Calculations on magnesium metasilicate post-perovskite(110) (10.3 Å thin film) with r2SCAN+rVV10 yield an E_vac − E_CBM of 2.18 eV.

Calculations on PbCd2SeTe2(010) [Cm] (9.0 Å thin film) with LDA yield an E_vac − E_CBM of 3.87 eV.

Calculations on a nanosheet of Ca2MnI6 [R-3] (2-layer slab) with LDA yield an E_vac − E_CBM of 4.52 eV.

With HSE12, we obtain for MgZn2S2Te(100) [Imm2] (10.0 Å thin film) an E_vac − E_CBM of 3.03 eV.

With PBEsol, we obtain for a sheet of H3OBr (remark: doubtful) an E_vac − E_CBM of 2.33 eV.

Calculations on AgHg2InS4(010) [Cm] (10.3 Å thin film) with HSE06 yield an E_vac − E_CBM of 4.48 eV.

Calculations on a sheet of BiSeBr [P3m1] (1 layer) with sX-LDA (remark: doubtful) yield an E_vac − E_CBM of 4.84 eV.

Calculations on CaAuAs(11-20) [P6_3mc] (8.8 Å thin film) with LDA yield an E_vac − E_CBM of 3.95 eV.